With r2SCAN, we obtain for a (110) slab of WMoGe2Si2 in No. 99 (9.3 Å film) (remark: doubtful: it includes the strain energy of another functional's geometry) a surface energy of 2.10 J/m².

Calculations on ZrGe2O6 in No. 21 with LDA (remark: doubtful: it includes the strain energy of another functional's geometry) yield a formation energy of -2.37 eV per atom.

Calculations on a (10-10) slab of LiCaP in No. 189 (18.0 Å film) with LDA yield an electron affinity of 2.12 eV.

Calculations on the (11-20) surface of CdGeN2 in P3m1 (6.6 Å film) with PBEsol yield an electron affinity of 4.95 eV.

With MS2, we obtain for a (001) slab of TiGe2O6 in No. 5 (5.9 Å film) an ionization energy of 8.01 eV.

Calculations on a (11-20) slab of wurtzite Si0.5Ge0.5 (3.9 Å film, hydrogen-capped) with PBEsol yield a distance between the film's outermost nuclei other than H of 1.918 Å and a shortest distance between two atoms other than H of 2.382 Å.

Calculations on a (10-10) slab of Cd3In in No. 166 (4.8 Å film) with PBEsol yield a work function of 3.80 eV.

Calculations on a neutral Zn vacancy (site 1 of 5) in HgZn5Se6 in No. 6 (24-atom cell, from the pure elements) with MACE-MPA-0 (machine-learned potential) yield a formation energy of 2.45 eV.

Calculations on a (010) slab of ScTaO4 in No. 2 (5.1 Å film) with HSE06 yield an ionization energy of 4.79 eV.

Calculations on a (010) slab of InGa2Al2As5 in No. 8 (6.2 Å film) with PBE yield an ionization energy of 5.15 eV.

Calculations on Ba2ZrSnO6 in No. 123 with PBE yield a volume of 14.9 Å³ per atom.

With PBE, we obtain for neutral antisite Te on the S sublattice in Cd4SSeTe2 in No. 160 (32-atom cell, from the pure elements) (remark: doubtful: it includes the strain energy of another functional's geometry) a formation energy of 0.44 eV.

Calculations on a (001) slab of Zintl phase NaTl (11.2 Å film) with PBE (remark: doubtful) yield a density of states within about 0.2 eV of the Fermi level of 0.430 states/eV per atom.

With LDA, we obtain for W2MoS3Se3 in No. 8 a hole mass (harmonic mean over directions) of 0.723 m_e.

Calculations on YSc6N7 in No. 166 with PBEsol yield a formation energy of -2.05 eV per atom.

With r2SCAN, we obtain for KSnAs in P63mc a calculated smallest direct gap of 0.701 eV.

Calculations on a nanosheet of SnHfO3 in No. 148 (1 layer) with r2SCAN+rVV10 yield a calculated smallest direct gap of 4.303 eV.

Calculations on PtS2 in No. 164 with PBE+D3(BJ) yield a lattice constant a of 3.583 Å, a lattice constant c of 4.652 Å, a density of 8.320 g/cm³, a mean distance to the nearest neighbour of 2.396 Å and a mean spacing of the layers of 4.652 Å. Measurements on it find a = 3.55, c = 5.03 Å (CdI2 type (C6)) and a density of 7.66 g/cm³ (hexagonal, powder).

With PBEsol, we obtain for Ru7Au in C2/m (close pair) a density of states within about 0.4 eV of the Fermi level of 0.959 states/eV per atom and an interaction energy of the pair (negative for attraction) of -0.263 eV.

With PBE, we obtain for a (110) slab of galena (PbS) in No. 225 (6.4 Å film) a work function of 4.27 eV. Measurements on PbS (Fm-3m) find a work function of 4.8 eV.

Calculations on neutral H at an interstitial site in Ir3SnO8 in No. 10 (24-atom cell) with PBEsol yield a density of states within about 0.4 eV of the Fermi level of 0.359 states/eV per atom.

Calculations on a nanosheet of GeBi2Te4 in No. 166 (1 layer) with LDA yield an ionization energy of 5.40 eV.

With PBEsol, we obtain for the (100) surface of RuCuAl4 in I422 (11.9 Å film) a work function of 4.18 eV.

Calculations on Zn3Ag5 in No. 38 with r2SCAN yield a density of 9.509 g/cm³, a mean distance to the nearest neighbour of 2.788 Å, a lattice constant a of 4.625 Å, a lattice constant b of 5.744 Å, a lattice constant c of 9.668 Å and a mean distance from Zn to its 12 nearest neighbours of 2.829 Å.

With PBE, we obtain for the (10-10) surface of CdSn2Te3 in P-3m1 (11.6 Å film) a surface energy of 0.25 J/m².

With PBE+D3(BJ), we obtain for Cl replacing O (site 1 of 2) in ordered Ga0.5Al1.5O3 in No. 146 (1 in 24) (remark: doubtful: it includes the strain energy of another functional's geometry) a substitution energy of 7.00 eV.

With r2SCAN, we obtain for the (111) surface of HfRh3 in Pm-3m (4.5 Å film) (remark: doubtful: it includes the strain energy of another functional's geometry) a surface energy of 2.22 J/m².

With r2SCAN+rVV10, we obtain for a neutral Mg vacancy (next to 1 S and 3 Se) in ordered MgS0.5Se0.5 in No. 160 (32-atom cell) a net spin moment of the cell of 2 μB and a largest spin moment on one atom of 0.382 μB.

With optB86b-vdW, we obtain for a (001)-oriented film of In (about 7 Å thick, with Fe for the outermost In) (remark: doubtful) a density of states within about 0.2 eV of the Fermi level of 0.861 states/eV per atom.

Calculations on neutral B at an interstitial site in rutile IrO2 (24-atom cell, Ir-rich) with PET-OMat-S (machine-learned potential) yield a formation energy of -0.03 eV.

Calculations on a (001) slab of AuZr2 in No. 139 (17.1 Å film) with LDA (VWN) (remark: doubtful: it includes the strain energy of another functional's geometry) yield a surface energy of 2.47 J/m².

Calculations on a neutral O vacancy in wurtzite MgO (36-atom cell, Mg-rich) with SevenNet-0 (machine-learned potential) yield a formation energy of 0.91 eV.